We ran MACE-MPA-0 (machine-learned potential) on ordered In0.5Ga0.5Sb [P3m1, no. 156] and found that its VRH shear modulus G is 20.87 GPa, its Hill Young's modulus EH is 54.14 GPa, its second-order elastic constant C11 is 77.83 GPa, its second-order elastic constant C12 is 29.66 GPa, its second-order elastic constant C13 is 24.99 GPa and its second-order elastic constant C33 is 85.44 GPa. When Hg3S2Te [P3m1, no. 156] is calculated with vdW-DF, the VRH shear modulus G is 9.46 GPa, the Hill Young's modulus EH is 26.27 GPa, the second-order elastic constant C33 is 65.31 GPa, the second-order elastic constant C44 is 8.01 GPa, the vt (polycrystal) is 1.180 km/s and the Debye temperature ΘD from the average sound velocity is 124.6 K.